DFT results

Bi3GaSe6 (space group R3m) by HSE06+D3(BJ) → ΔHf -0.42 eV/atom
TiSn2S3Se3 (space group R3) by r²SCAN (remark: doubtful: it includes the strain energy of another functional's geometry) → ΔHf -0.71 eV/atom
BiTeS (space group C2/m) by rev-vdW-DF2 → ΔHf -0.27 eV/atom
CaAu2Si (space group R-3m) by PET-MAD-S 1.6 (machine-learned potential) → ΔHf -0.48 eV/atom